Computed values

1. VW3S2Se6 (P-6m2): r²SCAN+D3(BJ) (remark: doubtful: it includes the strain energy of another functional's geometry) formation energy -0.77 eV per atom
2. Ti7W5 (Cmmm): PET-OMat-S (machine-learned potential) formation energy 0.01 eV per atom
3. BaSrAg2PSb (Imm2): LDA (remark: doubtful: it includes the strain energy of another functional's geometry) formation energy -0.77 eV per atom
4. CdGeTeO6 (P312): RPA@r²SCAN formation energy -1.49 eV per atom
5. NbSn2PtS8 (P2/m): SCAN+rVV10 (remark: doubtful: it includes the strain energy of another functional's geometry) formation energy -0.61 eV per atom
6. Pb2Sn2MgCdS6 (C2): PBEsol formation energy -0.64 eV per atom
7. CaLaSn4 (F-43m): PBEsol+D3(BJ) (remark: doubtful: it includes the strain energy of another functional's geometry) formation energy -0.53 eV per atom
8. Fe2Co5 (R-3m): SevenNet-0 (machine-learned potential) formation energy 0.05 eV per atom
9. GdNiBi2 (P4/nmm): PBEsol formation energy -0.54 eV per atom
10. TaZrAl4 (F-43m): PBEsol formation energy -0.35 eV per atom
11. NaRhAs (P213): HSE06 (remark: doubtful: it includes the strain energy of another functional's geometry) formation energy -0.41 eV per atom
12. Hg5ZnS2Te4 (P3m1): LDA (remark: doubtful: it includes the strain energy of another functional's geometry) formation energy -0.22 eV per atom